First-principles data

bare W(110), reaction Hf(NMe2)4 → C8H23HfN4* + H* (by C-H scission; Hf(NMe2)4 = tetrakis(dimethylamido)hafnium) at a full inhibitor layer of (tert-butyl)(dimethylamino)dimethylsilane (bound by SiMe2(tBu)(NMe2) → SiC8H20N* + ½ H2; 2.0 per nm²), less one molecule per cell,, 1.48 nm² cell
functional: r2SCAN+rVV10
remark: not checked against measurements; an unconfirmed saddle
transition-state energy referenced to the reactants at infinite separation: -0.72 eV
activation energy Ea referenced to the adsorbed state: 0.45 eV
inhibitor-induced shift in transition-state energy (inhibited minus uninhibited surface, each at its best site): 2.90 eV

clean TiN(100) surface, reaction [C3H3N2]* + Ru(tmm)(CO)3 → [C3H3N2]Ru(tmm)(CO)2* + CO (Ru(tmm)(CO)3 = tricarbonyl(trimethylenemethane)ruthenium) at a full inhibitor layer of imidazole (bound by imidazole → C3H3N2* + ½ H2; 3.9 per nm²), less one molecule per cell,, 1.78 nm² supercell
functional: rev-vdW-DF2//r2SCAN+rVV10
remark: not checked against measurements; an unconfirmed saddle
transition-state energy referenced to the reactants at infinite separation: 0.23 eV
activation energy Ea referenced to the adsorbed state: 1.27 eV

bare Ru(0001), reaction Co(iPr-amd)2 → C16H33CoN4* + H* (by C-H scission; Co(iPr-amd)2 = bis(N,N'-diisopropylacetamidinato)cobalt), 1.57 nm² cell
functional: r2SCAN+rVV10
remark: this method missed its lab check on barriers
transition-state energy referenced to the reactants at infinite separation: -3.88 eV

amorphous HfO2 with 6.7 OH per 100 Å² of surface, reaction [C5HF6O2]* + HfCl4 → Cl* + [C5HF6O2]HfCl3* at a full inhibitor layer of hexafluoroacetylacetone (enol) (bound by Hhfac + OH* → C5HO2F6* + H2O; 2.5 per nm²), less one molecule per cell,, 1.19 nm² supercell
functional: ωB97M-V//r2SCAN+rVV10
remark: not checked against measurements; a lower path may exist; one patch of a glass that a learned potential made; the reference layer relaxed to a lower form; the top may be a constrained point on the way into the layer; the top of the way in, as none of the reaction's own was located
transition-state energy referenced to the reactants at infinite separation: -0.76 eV

amorphous SiO2 with 4.1 OH per 100 Å² of surface, reaction O-H* + MoCl5 → O-MoCl4* + HCl at a full inhibitor layer of phenol (bound by phenol + OH* → C6H5O* + H2O; 4.1 per nm²), less one molecule per cell,, 1.45 nm² supercell
functional: HSE06-D3(BJ)//r2SCAN+rVV10
remark: not checked against measurements; one patch of a glass that a learned potential made; the slab has a lower form
transition-state energy referenced to the reactants at infinite separation: 1.69 eV
activation energy Ea referenced to the adsorbed state: 2.50 eV
inhibitor-induced shift in transition-state energy (inhibited minus uninhibited surface, each at its best site): 2.20 eV
ΔE, separated reactants → adsorbed products: 1.29 eV
overall energy change of reaction from isolated reactants to isolated products: 1.03 eV